single-layer WS₂ nanosheet, recoil ejection of S from the surface, kick 25° from the outward normal at a random open azimuth to the S atom, which has 3 S-W bonds to the surface and is outermost, 1.39 nm² cell at 0 K, one trajectory after a recoil of 6.614 eV by r²SCAN molecular dynamics => PE gain (t = 234.42 fs) 6.08 eV
amorphous phase of In-Ga-Zn-O with 3:1:1 cation stoichiometry, O atom (neighbours Ga at 1.94 Å (which has 4 O), In at 2.07 Å (5 O), In at 2.24 Å (5 O), In at 2.39 Å (6 O); 2.27 Å from the defect) at an O vacancy holding one H (charge +1; as H on metal; the missing O was bonded to 2 In and 1 Ga; nearest metals Ga at 1.6 Å, In at 2.2 Å, In at 2.6 Å, In at 3.2 Å and In at 3.6 Å) by LAK ΔSCF on r²SCAN geometries (remark: not checked against measurements; a learned potential made the glass; without the cell's charged background, about 0.2 eV higher per unit of positive charge) => O 1s BE shift vs. mean O BE of the defect-free film 0.81 eV
amorphous MoO₃ with an OH density of 4.1 nm⁻², as a model of native Mo oxide, reaction O-[C6H11]* + MoCl5 → O-MoCl4* + [C6H11]Cl at a full inhibitor layer of 3-hexyne (bound by hexyne + H* → C6H11*; 2.7 per nm²), surface cell area 1.46 nm² by HSE06-D3(BJ)//r²SCAN+rVV10 (remark: not checked against measurements; one patch of a glass that a learned potential made) => adsorbed-product state energy with respect to the isolated reactants -0.20 eV, reaction energy between isolated reactants and isolated products 0.19 eV
gas-phase dissociative ionization e⁻ + TeMe(SMe) → TeMe⁺ + SMe + 2 e⁻ by r²SCAN-D4//ωB97X-D3(BJ) (remark: not checked against measurements) => thermochemical threshold at 0 K 10.40 eV
thin-film AlN(0001) capacitor (wurtzite phase, SrO-terminated SrNbO₃(001) electrodes, short-circuited), 8 cation planes thick, cubic perovskite SrNbO3 strained to fit the film, abrupt single-domain model, at the interface that the polarization points away from by r²SCAN+rVV10 (remark: not checked against measurements; the electrode is strained by up to 5.7%; an electrode reconstructed) => d(outermost film cations–first electrode plane) 3.07 Å, rumpling of the electrode's first atomic plane 1.05 Å, Bader charge per unit area of the electrode half nearer the interface 4.75 e/nm², average Bader charge of the film's outermost N atoms -2.31 e, maximum protrusion of film nitrogen beyond the film's outermost cations 0.65 Å
amorphous oxide of Ga and Zn in the atomic ratio 1:2, Zn atom (bonded to 4 O at 1.92 to 2.00 Å), melt-quench model no. 2, without defects by r²SCAN with semicore states (remark: such values missed their lab check; a learned potential made the glass) => QCC C_Q for Zn-67 16.9 MHz
amorphous Al2O3 with 7.2 OH per nm², reaction O-H* + MoO2Cl2 → O-MoO2Cl* + HCl at a full inhibitor layer of CF3C2H4SH (bound by CF3C2H4SH + OH* → C3H4SF3* + H2O; 2.7 per nm²), less one molecule per cell,, 1.11 nm² cell by HSE06-D3(BJ)//r²SCAN+rVV10 (remark: not checked against measurements; from a constrained structure, not a true saddle; one patch of a glass that a learned potential made; the slab has a lower form) => energy of the transition state with respect to the separated reactants -0.12 eV, barrier height measured from the adsorbed state 1.44 eV
Li/Ta co-substituted wurtzite AlN with cation-site fractions of 8.33% Li and 8.33% Ta, unstressed, disorder represented by a single Al₄₀Li₄Ta₄N₄₈ quasirandom cell by r²SCAN+rVV10 => density (ρ) 4.038 g/cc, effective polar phonon frequency perpendicular to c 624 cm⁻¹, effective polar phonon frequency along c 486 cm⁻¹
a single Au adatom on two layers of pseudomorphic Au on Ru(0001) by DFT-PBEsol (remark: not checked against measurements; the adatom is metastable, as it's lower once it enters or rearranges the surface; the added element's arrangement is assumed) => Ea for hopping along the fast-diffusion direction 0.057 eV
β-Ga₂O₃ in No. 12, Fe at an interstitial site (Feᵢ) by DD-RSH-CAM (remark: a lower state may be missing; less sure for a partly filled d or f shell; the carriers may be the host's own; a charge may not be stable; the host's gap may be too wide; this method missed its lab check) => transition level (4+/3+) above Ev 0.83 eV, transition level (4+/3+) below Ec 4.91 eV
AlH₃I adsorbed on Al-terminated theta-CuAl₂(001) by RPBE//rev-vdW-DF2 (remark: the same calculation in rev-vdW-DF2 missed its lab check) => ΔEf (vs. Al(s), HI(g), H₂(g)) -1.74 eV
HfPtAl in P-62c, r2SCAN structure by LAK => ballistic conductance per unit area across the (0001) plane 0.361 ×10¹⁵ S/m², ballistic conductance per unit area across the (101̄0) plane 0.185 ×10¹⁵ S/m², ballistic conductance per unit area across the (112̄0) plane 0.187 ×10¹⁵ S/m², ballistic conductance per unit area across the (101̄1) plane 0.292 ×10¹⁵ S/m²
the aqueous cleavage of the Si-O bond of Si(OH)3-OCH3 (a cluster model of deposited SiO2) by HF, 3 further explicit waters, etchant at 1 mol/L, associative path by LC-ωPBE-D3(BJ)/SMD//B3LYP-D4 (remark: this method missed its lab check; the change with temperature is unreliable) => log10 of the Eyring rate constant per bond (s⁻¹) at 80 °C and 1 M etchant 1.2
Mg/W co-substituted wurtzite AlN with cation-site fractions of 6.25% Mg and 2.08% W, unstressed, disorder represented by a single Al₄₄Mg₃WN₄₈ quasirandom cell by r²SCAN+rVV10 => V/N_cation 21.14 Å³, c/a ratio 1.593, mean u parameter 0.3832
single gas-phase pair of neutral Ca and Ir atoms, lowest-energy state found, separate α and β spatial orbitals by scalar-relativistic r²SCAN => ⟨S**2⟩ at r = 0.3 Å 0.88, ⟨S**2⟩ at r = 0.35 Å 0.75, ⟨S**2⟩ at r = 0.4 Å 0.75, ⟨S**2⟩ at r = 0.45 Å 0.76, ⟨S**2⟩ at r = 0.5 Å 0.75, ⟨S**2⟩ at r = 0.6 Å 0.75
the reaction SiH4* + Cl* → SiH3* + HCl* on Mo(110) precovered with 8.9 Cl per nm², 1.12 nm² cell by harmonic transition-state theory on RPBE//rev-vdW-DF2 (remark: the layer rearranges into a higher form than its reference, and a lower one may exist; a lower path, on which other bonds change too, may exist; only an estimate, as no saddle converged) => log10 of the reverse reaction rate per site in s⁻¹ at unit coverages and 300 °C -3.5
substitutional Ir impurity at a lattice site 4.4 Å beneath the (110) surface of W by r²SCAN+rVV10 on rescaled rev-vdW-DF2 geometries (remark: the same calculation in rev-vdW-DF2 missed its lab check on pure metals) => reaction energy ΔE for host + Ir(s) → Ir-substituted host + W(s) 0.77 eV
monoclinic (P21/c) ZrO2 with Nb on 12.5% of the cation sites and N on 6.25% of the anion sites, stress-free, one quasi-random Zr28Nb4O60N4 cell by r²SCAN+rVV10 (remark: not checked against measurements) => total energy difference with respect to the polar Pca2_1 polymorph -44.7 meV per formula unit
vapor-phase Al(NH₃) splitting into one aluminum atom and NH₃ by B2GP-PLYP-D3(BJ)//ωB97X-D3(BJ) (remark: not checked against measurements; a structure keeps a stray imaginary mode) => BDE(0 K) 0.47 eV
NiCp2 adsorbed on Si(100)-(2×1), with one H on each dimer atom, undissociated, 0.85 molecules/nm² by RPBE-D3//r²SCAN+rVV10 (remark: not checked against measurements; at best metastable, as a reacted form is lower in r2SCAN+rVV10) => adsorption energy (negative if bound) -0.46 eV
shorted FeCAP made of (001)-oriented Pca21 Hf₀.₅Zr₀.₅O₂ and Al(111) electrodes, thickness = 8 cation planes, ordered alloy configuration, misfit strain applied to the fcc Al electrodes, abrupt interfaces and a single domain assumed, polarization w.r.t. nonpolar cubic fluorite by PBEsol in Quantum ESPRESSO on r²SCAN+rVV10 geometries (remark: not checked against measurements; the electrode is strained by up to 6.9%) => out-of-plane electric field in the film (negative when opposite to the polarization) 0.1 MV/cm
dissociation of adsorbed CH₃NHCHCH₂ into adsorbed CH₃NHCCH₂ and H on Co(0001) by optB88-vdW//rev-vdW-DF2 (remark: not checked against measurements) => ΔE_rxn (species adsorbed separately) 0.01 eV
an O vacancy in a stack of amorphous Al2O3 between Mo(110) electrodes, 3.7 Å from the electrode's outer plane at interface 1, in the amorphous Al2O3, at a site bonded to 3 Al, 8.9×10¹³ per cm² by LAK (remark: one site in one model) => defect-induced gain in Bader electrons of the electrode 0.88
diamond-cubic Ge in No. 227, substitutional C (C_Ge), N_defect = 1E+20 cm-3, zero defect charge by r²SCAN + T-matrix and Boltzmann transport (remark: this method missed its lab check) => kL (T = 200 K) 69.5 W m-1 K-1, kL (T = 400 K) 35.7 W m-1 K-1, kL (T = 600 K) 24.1 W m-1 K-1